First-principles data

Ba$_4$Tc$_3$O$_{10}$ [I4/mmm] by HSE → calculated energy gap 2.73 eV